HSE06 run on ordered Rb0.5K0.5C (No. 62), (010) face, slab thickness = 11.4 Å finished: calculated Eg^dir = 3.583 eV
r2SCAN+SOC run on CdSiN2 (Pna21), (010) surface, 10.0 Å film finished: calculated Eg^dir = 2.131 eV
HISS run on Y6NiBr10 (No. 2) finished: calculated Eg^dir = 1.231 eV
HSE06 run on TlF3 (No. 62) finished: calculated Eg^dir = 3.375 eV